CsRbHgF6 in P3m1, neutral O interstitial, 27-atom cell, from the pure elements
functional: PBEsol
energy of formation: 1.47 eV

Sr5Au2Ga in Fmmm, neutral Ga vacancy, 32-atom cell, from the pure elements
functional: r2SCAN+D3(BJ)-ATM
remark: doubtful: it includes the strain energy of another functional's geometry
energy of formation: 1.42 eV